{"formula": "uncovered monoclinic HfO2 (001)", "case": "etch step *HfCl + HCl(g) → *HfCl-Cl + H (on 1 O), where Cl is shared with Hf (HCl splitting its H-Cl bond; once the site has reacted with 1 HCl), A = 1.06 nm² per surface cell", "xc": "r2SCAN+rVV10", "remark": "not checked against measurements; other bonds change too; the surface is metastable, as it has a lower form", "energy of the same dissociation (from the separated reactants to its lowest product found, which may be bonded otherwise than in the equation) [eV]": -1.53}
{"formula": "fluorinated anatase TiO2(001) (F_term = 4.7 nm⁻²)", "case": "etch step HF(g) → F (on 1 Ti) + H (on 1 O), with the surface's Ti-F formed (HF splitting its H-F bond, starting over Ti and O), A = 1.28 nm² per surface cell", "xc": "RPBE//r2SCAN+rVV10", "remark": "not checked against measurements; other bonds change too", "energy of the same dissociation (from the separated reactants to its lowest product found, which may be bonded otherwise than in the equation) [eV]": -0.31}
{"formula": "uncovered monoclinic ZrO2 (-111)", "case": "etch step SF6(g) → F (on 1 Zr) + F (on 2 Zr) + SF4 (on 1 Zr), where the SF4 is held only through its F, with no bond from its S to the surface (SF6 breaking its S-F bond), A = 1.33 nm² per surface cell", "xc": "RPBE//r2SCAN+rVV10", "remark": "not checked against measurements", "energy of the same dissociation (from the separated reactants to its lowest product found, which may be bonded otherwise than in the equation) [eV]": -0.86}
{"formula": "unpassivated InP(110) surface", "case": "etch step *PH + HCl(g) → Cl (on 1 In) + *PH-H (HCl splitting its H-Cl bond; once the site has reacted with 1 HCl), 1.47 nm² slab model", "xc": "r2SCAN+rVV10", "remark": "not checked against measurements; other bonds change too", "energy of the same dissociation (from the separated reactants to its lowest product found, which may be bonded otherwise than in the equation) [eV]": -0.75}